Calculated properties

Re3Ru5 (P-6m2) was studied in PET-OMAD-S (machine-learned potential), where its K0 equals 328 GPa.

Within DFT (PBEsol), LaSrMg4 (F-43m) is found to have a Drude plasma energy ħω_p averaged over directions of 2.935 eV, a ρ0λ averaged over transport directions of 22.60 10⁻¹⁶ Ω m², a Voigt-Reuss-Hill Poisson ratio ν_VRH of 0.247, a polycrystalline longitudinal sound velocity of 4.343 km s⁻¹, a vt (polycrystal) of 2.517 km s⁻¹ and a Debye temperature from elastic constants of 271.4 K.

chalcopyrite ZnGeP2 (I-42d) was studied in DD-RSH-CAM, where its calculated minimum direct energy gap equals 2.005 eV. Experimentally, it has a smallest direct gap of 2.37 eV (chalcopyrite, 298 K).

Ag2K2S4Th (#12) (+1.6% uniaxial strain along [100], other dimensions held) was studied in DFT (r2SCAN), where its total energy per atom referenced to zero strain equals 1.590 meV per atom and its uniaxial stress σ (positive in tension) equals 1.244 GPa.

Within rVV10, Al2Mg2S3Te2 (#164) (at 1.5 GPa) is found to have a calculated minimum direct energy gap of 2.532 eV.

Within DFT (r2SCAN), Hf2IrRh (Fm-3m) (on the lattice of Y2IrRh) is found to have a nearest-neighbor distance averaged over all atoms of 2.957 Å and an average Hf-site bond length (8 nearest neighbors) of 2.957 Å.

CsS2Sc (#194) (-4.5% uniaxial strain along [1-100], other dimensions held) was studied in rVV10, where its total energy per atom referenced to zero strain equals 15.20 meV per atom and its uniaxial stress σ (positive in tension) equals -4.295 GPa.

Within hybrid DFT (HSE06), Al2GaIr6Zn3 (#71) is found to have a cell volume per atom of 13.5 Å^3/atom.